First-principles data

At the ωB97X-D3(BJ) level, the complex of RuHCl3 with BH2Cl formed when RuCl4 and BH3 exchange ligands in the gas phase (spin multiplicity 1) shows a length of the additional Ru-B bond between the two reactants of 2.19 Å, a MBO of the extra Ru–B bond between the two reactants of 0.53, a length of the additional Ru-H bond between the two reactants of 1.72 Å, a MBO of the extra Ru–H bond between the two reactants of 0.37 and a net Hirshfeld charge on the first reactant moiety of 0.00 e.